## D019 Mg₀.₇₅Cd₀.₂₅(101̄0) surface, 10.9 Å film
revPBE+D3(BJ) results
density of states within about 0.2 eV of the Fermi energy: 0.317 states/eV per atom

## K2GeF6 in P-3m1, (10-10) surface, 4.9 Å film
PBEsol results
E_surf: 0.23 J m-2

## rhombohedral InScO₃ in R3c
HSE06 results
calculated electronic band gap: 4.62 eV

## tetragonal ordered Sc₀.₆In₀.₄N(110) surface in I4/mmm, 6.8 Å film
PBEsol results
ionization potential (IP): 4.16 eV

## scandium(III) telluride, sheet
HSE06 results
electron affinity χ: 4.47 eV

## orthorhombic ordered Hf₀.₅Zr₀.₅O₂ in Pban, Ta-for-Zr substitution (TaZr), 1 in 4
PBEsol results
remark: doubtful
maximum site-projected spin moment: 0.622 Bohr magnetons

## orthorhombic ordered Sn₀.₅Ge₀.₅O₂(010) surface in Cmmm, 9.8 Å film
HSE06@PBE results
electron affinity χ: 6.07 eV

## pilsenite (Bi₄Te₃), P-for-Te substitution (PTe) (6-fold site), 8.33% P
PBE+D3(BJ) results
unit-cell parameter a: 4.396 Å
average distance from the dopant site to its 6 nearest neighbors: 3.016 Å
lattice volume change on a per-atom basis: -2.470 %